Calculated properties

[rev-vdW-DF2] 3R-NbS2 in R3m, 2D slab, 1 layer: E_f = -1.13 eV/atom
[DFT-PBE] anatase-type ZrO2 in I4_1/amd: C44 = 21.96 GPa, Poisson's ratio (Voigt–Reuss–Hill average) = 0.393, longitudinal sound speed in the polycrystalline material = 6.943 km s⁻¹, polycrystalline transverse sound velocity = 2.917 km s⁻¹, θD from the mean sound velocity = 402.1 K; vs observed: ZrO2 (phase not stated): Poisson's ratio = 0.3 (ceramic), longitudinal speed of sound = 7020 m/s, or 7.02 km/s (ceramic, sample density 5.70 g/cm3), transverse speed of sound = 3660 m/s, or 3.66 km/s (ceramic, sample density 5.70 g/cm3)
[DFT-PBE] ZrTiVN3 in P3m1, (11-20)-oriented surface, 9.1 Å film: mean density of states in a window of roughly ±0.2 eV centred on EF = 0.508 states/eV per atom
[DFT-r2SCAN] CrOCl, 2D slab: maximum local spin moment = 2.446 μ_B
[PW91] rock-salt InN, (001)-oriented surface, 11.6 Å film: WF = 4.24 eV
[mBJ] ordered KLi4Ta0.5Nb0.5O5 in P1 (remark: doubtful): conduction-band effective mass = 5.49 m0
[DFT-PBE] face-centered cubic Au, (111)-oriented surface, 21.6 Å film: average nearest-neighbor distance = 2.950 Å, film thickness (nucleus to nucleus) = 19.36 Å, minimum atomic pair distance r_min = 2.948 Å
[DFT-PBE] ordered Zn0.5Cd0.5Al2O4 in F-43m: mean atomic volume = 10.3 A^3/atom
[PET-OMat-S (machine-learned potential)] NbMo in Cmmm, (010)-oriented surface, 4.6 Å film: surface energy = 2.37 J m⁻²
[MEAM (force field)] CoAl3 in Pm-3m: mean atomic volume = 13.8 A^3/atom
[DFT-PBEsol] HfWO4 in Pc (remark: doubtful: it includes the strain energy of another functional's geometry): E_f = -2.57 eV/atom
[DFT-PBEsol] ordered ZrSnS2.5Se1.5 in Cm, P incorporated on the S sublattice (P_S) (site 2 of 3), 1 in 10: substitutional energy = 2.28 eV
[DFT-PBEsol] In2Ga2AlAs5 in Cm, Zn substituting for In (site 1 of 2), 1 in 6: substitutional energy = 0.30 eV
[DFT-r2SCAN] ZrTiCoSi2 in I-4m2, (100)-oriented surface, 3.8 Å film: mean density of states in a window of roughly ±0.2 eV centred on EF = 0.473 states/eV per atom, spin polarization ratio near the Fermi energy = -22.67 %, maximum local spin moment = 0.488 μ_B
[DFT-PBEsol] Co2CuAg in P-6m2, Au incorporated on the Co sublattice (Au_Co) (next to 6 Co and 6 Cu), 6.25% Au: a-axis lattice constant = 2.594 Å, unit cell dimension c = 17.32 Å, mean dopant–neighbour distance over the 12 closest atoms = 2.600 Å, atomic volume change ΔΩ/Ω0 = 1.531 %
[DFT-PBEsol] Mg4CoNi in C222: E_f = -0.01 eV/atom
[rev-vdW-DF2] HfSiO in P4/nmm (remark: doubtful): mean density of states in a window of roughly ±0.2 eV centred on EF = 0.148 states/eV per atom
[DFT-PBEsol] GaAl5Sb6 in Cm, Te incorporated on the Sb sublattice (Te_Sb) (site 2 of 6), 5.56% Te: a-axis lattice constant = 19.04 Å, b = 4.352 Å, unit cell dimension c = 8.763 Å, mean dopant–neighbour distance over the 4 closest atoms = 2.759 Å, atomic volume change ΔΩ/Ω0 = 0.659 %
[DFT (LDA)] P2S3 in P-1, 2D slab, 2 layers: EA = 3.87 eV
[PET-OMat-S (machine-learned potential)] In4NP2As in R3m: bulk elastic modulus = 61 GPa
[PET-MAD-S 1.6 (machine-learned potential)] NaAgSc2TeSe3 in Pmmm: G_VRH = 39.67 GPa, E_VRH = 102.0 GPa, maximum zone-centre vibrational frequency of the computational cell = 276.5 cm⁻¹, Poisson's ratio (Voigt–Reuss–Hill average) = 0.285, longitudinal sound speed in the polycrystalline material = 4.985 km s⁻¹, polycrystalline transverse sound velocity = 2.732 km s⁻¹
[rev-vdW-DF2] Ge2SbBiSe5 in P3m1, 2D slab, 1 layer: average nearest-neighbor distance = 2.824 Å, out-of-plane distance between the outermost atoms = 13.54 Å, a-axis lattice constant = 4.042 Å
[DFT-PBEsol] Ni, thin (001)-oriented layer, about 9 Å thick, with Fe for the outermost Ni: magnetic moment = 1.45 μB/atom
[DFT-PBEsol] pyrite-type AuSb2: mean density of states in a window of roughly ±0.4 eV centred on EF = 0.437 states/eV per atom
[rVV10] Ca2N, (11-20) film, about 9 Å thick, with Sr for the outermost Ca: calculated Eg = 0.00 eV
[DFT-PBEsol] TaAl in P4/mmm, (110)-oriented surface, 7.9 Å film: mean density of states in a window of roughly ±0.2 eV centred on EF = 0.611 states/eV per atom
[DFT-PBE] Ti2C in R-3m, (11-20)-oriented surface, 6.1 Å film: mean density of states in a window of roughly ±0.2 eV centred on EF = 1.229 states/eV per atom
[LDA+U] TiC2O6 in C222: directional harmonic mean hole mass ⟨1/mh*⟩⁻¹ = 1.997 m0
[revPBE] YNbO4 in P2/c, neutral H at an interstitial site (H_i), 24-atom cell: M_tot per cell = 1 μ_B, maximum local spin moment = 0.247 μ_B
[DFT-PBEsol] NiCuZn2 in Pmmm, Fe incorporated on the Ni sublattice (Fe_Ni), under -2.4% of biaxial strain in the (010) plane ({001} on the underlying tetragonal axes), 1 in 8: mean density of states in a window of roughly ±0.4 eV centred on EF = 0.416 states/eV per atom, spin polarization ratio near the Fermi energy = -9.12 %, M_tot per cell = 2.105 μ_B, maximum local spin moment = 2.364 μ_B
[DFT-HSE06] ordered In0.5Al0.5P0.5As0.5 in P3m1, (11-20)-oriented surface, 4.1 Å film: EA = 3.38 eV
[DFT (LDA)] TiBrCl in P4/nmm, (100) surface, 4.4 Å film: average nearest-neighbor distance = 2.501 Å, film thickness (nucleus to nucleus) = 2.755 Å, minimum atomic pair distance r_min = 2.458 Å